Simulation summary

Pt₂La₃Ge₂ (Immm) | DFT (PBEsol) | E_form: -0.97 eV/atom
AuFeSb₄ (P2/m) | BEEF-vdW | E_form: 0.01 eV/atom